Simulation summary

HSE06 run on H_i near the SiO2/GaN(1-100) interface, host a-SiO2, depth from interface 1: 4.6 Å, bonded neighbors: 1 O at q = +1, 1 Si at q = -1 (remark: one site in one model; this method missed its lab check) finished: isotropic H-1 hyperfine coupling constant of the atom with the largest spin density, charge state 0 = 1457.0 MHz